## Ga_1 on Ni(111)
RPBE results
closest Ni separation at the energetically most favourable adsorption site: 2.44 angstrom
z$_{ad}$ − z$_{top}$(clean) at the lowest-energy site: 1.95 angstrom
Bader charge at the most stable site: 0.33 e
adatom spin moment magnitude (Hirshfeld) at the preferred adsorption site: 0.12 μ_B
ΔE$_{hcp}$-fcc: -0.005 eV